Simulation summary

W2Mo2S5Se3, sheet, +1.2% uniaxial strain in its plane, at right angles to a shortest lattice vector
functional: HSE06@PBE
calculated band gap: 2.1 eV

cubic MgCa2TeO6 (No. 225)
functional: DFT-PBE
energy of formation: -2.2 eV per atom

monoclinic Ti5SnN6 (No. 12)
functional: DFT-PBE
volume: 10 Å³ per atom

tetragonal Mg2SnZnO4 (No. 107)
functional: DFT-PBEsol
calculated smallest direct gap: 2.301 eV

rhombohedral Mo4Te3 (No. 166), (0001) plane strained biaxially by +1.6%
functional: PET-OMAD-S (machine-learned potential)
energy relative to the unstrained cell: 6.210 meV/atom
mean in-plane stress, positive in tension: 3.323 GPa

Ti4Si3Ge (C2/m)
functional: DFT-PBE
energy of formation: -0.5 eV per atom

AuCu5Sn6 (P-3m1)
functional: DFT (r2SCAN)
energy of formation: 0.0 eV per atom

monoclinic CdZn3Se2Te2 (No. 6), 0.5 GPa
functional: r²SCAN+D4
volume: 26 Å³ per atom

beta-FeB (No. 62), in the ferromagnetic phase
functional: DFT-PBEsol
calculated band gap: 0.0 eV
experiment: FeB (Pnma): band gap = 0 eV (a metal, no gap)

rhombohedral NaKNb2O6 (No. 146)
functional: HSEsol
calculated smallest direct gap: 3.500 eV

trigonal Ag4ClI3 (No. 156), uniaxial strain ε = +1% along [11-20]
functional: PBE+D3(BJ)
volume: 29 Å³ per atom

rhombohedral ScB4N5 (No. 160)
functional: DFT-PBE
hole mass (harmonic mean over directions): 0.756 m_e